Simulation summary

According to r2SCAN on HSE06 geometries, the indium–vacancy pair in diamond-cubic germanium (#227) (at the measured lattice, charge 0, spin 1/2, about C2h symmetry, nucleus: Ge with 4 Ge at 2.45 to 2.48 Å, 4.16 Å from the atom with the most spin, mean of 2 alike) (remark: probably depends on the cell's size; sensitive to the k-mesh; rough, as it's sensitive to the k-mesh; the isotropic part lacks core polarization) has an isotropic component of the germanium-73 hyperfine tensor of -12.0 MHz and a ⁷³Ge dipolar hyperfine constant T (A∥ = a_iso + 2T) of -0.81 MHz.